Simulation summary

r²SCAN gives P diffusion along the Σ9 (221)[1-10] STGB in fcc Ir (remark: this method missed its lab check) a segregation energy from its most stable site in bulk Ir (negative if bound) of -2.12 eV.